Computed values

Compound & Space group & System & Functional & Remark & Result \\
\hline
Si$_7$C & P$\bar{4}$3m, no. 215 & point defect As$_\text{C}$, 1-in-4 replacement & DFT-PBE & doubtful & D(E) averaged from about 0.4 eV below to about 0.4 eV above E$_F$ 0.113 states/eV per atom \\
NbRu$_2$Al & Fm$\bar{3}$m, no. 225 & neutral point defect V$_\text{Nb}$, periodic cell with 32 atoms & DFT-r2SCAN & - & D(E) averaged from about 0.4 eV below to about 0.4 eV above E$_F$ 0.411 states/eV per atom \\
NbMoSSe$_3$ & P3m1, no. 156 & point defect As$_\text{S}$ (next to 3 Nb), 1-in-6 replacement & PBE+D3(BJ) & - & D(E) averaged from about 0.4 eV below to about 0.4 eV above E$_F$ 0.396 states/eV per atom \\
Pb$_2$CGe & P$\bar{4}$m2, no. 115 & - & DFT-PBEsol & - & D(E) averaged from about 0.4 eV below to about 0.4 eV above E$_F$ 0.355 states/eV per atom \\
TaNb2Co3 & P4/mmm & - & DFT-PBEsol & - & D(E) averaged from about 0.4 eV below to about 0.4 eV above E$_F$ 1.105 states/eV per atom; DOS spin polarization near E$_F$ -5.03 %; largest local magnetic moment (spin contribution) 1.427 Bohr magnetons \\
Ti$_4$AlCN$_2$ & P3m1, no. 156 & - & LAK & - & D(E) averaged from about 0.4 eV below to about 0.4 eV above E$_F$ 0.346 states/eV per atom \\
Ge$_7$C & P$\bar{4}$3m, no. 215 & - & DFT-r2SCAN & - & D(E) averaged from about 0.4 eV below to about 0.4 eV above E$_F$ 0.089 states/eV per atom \\
L12 Ag$_3$In & - & - & LAK & doubtful: the k-mesh, or the interpolation on it, may be too coarse & D(E) averaged from about 0.4 eV below to about 0.4 eV above E$_F$ 0.277 states/eV per atom \\
Co$_3$Ni$_2$Si$_{10}$ & C2/m, no. 12 & neutral point defect V$_\text{Si}$ (site 1 of 5), periodic cell with 45 atoms & DFT-PBEsol & - & D(E) averaged from about 0.4 eV below to about 0.4 eV above E$_F$ 0.262 states/eV per atom \\
In$_2$GaTe$_2$Se & P3m1, no. 156 & - & DFT-r2SCAN & - & D(E) averaged from about 0.4 eV below to about 0.4 eV above E$_F$ 0.377 states/eV per atom \\
AuCoAs$_2$ & P$\bar{3}$m1, no. 164 & neutral point defect Au$_\text{Co}$, periodic cell with 36 atoms & DFT-PBE & - & D(E) averaged from about 0.4 eV below to about 0.4 eV above E$_F$ 0.633 states/eV per atom \\
Ag$_6$InSn & P4/mmm, no. 123 & point defect As$_\text{Sn}$, (001)-oriented, in-plane biaxial strain of +3%, 1 of 4 sites doped & DFT (LDA) & doubtful & D(E) averaged from about 0.4 eV below to about 0.4 eV above E$_F$ 0.270 states/eV per atom \\
TaSi$_4$C$_5$ & R3m, no. 160 & point defect B$_\text{C}$ (site 5 of 5), x_B = 20% & DFT-PBEsol & - & D(E) averaged from about 0.4 eV below to about 0.4 eV above E$_F$ 0.282 states/eV per atom \\
WMoTe$_3$S & - & freestanding sheet & rSCAN & doubtful & D(E) averaged from about 0.4 eV below to about 0.4 eV above E$_F$ 0.223 states/eV per atom \\
HfZr$_2$CN$_2$ & P$\bar{3}$m1, no. 164 & point defect B$_\text{C}$, 1-in-4 replacement & AM05 & - & D(E) averaged from about 0.4 eV below to about 0.4 eV above E$_F$ 0.273 states/eV per atom \\
CoNiSi4 & R-3m & Ge substituting for Si (4-fold site), 6.25% Ge & DFT (LDA) & - & D(E) averaged from about 0.4 eV below to about 0.4 eV above E$_F$ 0.198 states/eV per atom \\